{"compound": "ScY", "space_group": "P-6m2", "method": "LDA", "atomic volume [Å^3/atom]": 26}